Simulation summary

LDA gives Y3InO (Pm-3m) an enthalpy of formation of -1.68 eV/atom.

GGA-PBEsol gives V2Tl (I4/mmm) a volume of 15.9 Å³ per atom.

r²SCAN predicts that PbCd2Te3 (Imm2) (remark: doubtful) has a directionally averaged hole effective mass (harmonic mean) of 0.510 mₑ.

r²SCAN gives TiTaMo2 (F-43m) a volume of 16.3 Å³ per atom.

MACE-MPA-0 (machine-learned potential) predicts that K3NaMoWO8 (P3m1) (-0.5% uniaxial strain along [11-20]) (remark: doubtful: the cells may differ in a second way, such as a distortion that only some of them made, so their differences needn't come from the stated change) has a softest optical mode frequency at q = 0 (negative if unstable) of -28.91 cm^-1.

r2SCAN+D3(BJ) predicts that CO2 (P42/mnm) (at 2 GPa) has a computed electronic band gap of 7.32 eV.

GGA-PBEsol predicts that GaAl2BP4 (Pmm2) (at 4.5 GPa) has a volume of 17.1 Å³ per atom.

HSE predicts that KGaBr3 (C2/m) (on the lattice of RbGaBr3) has a computed E_g^dir of 4.151 eV.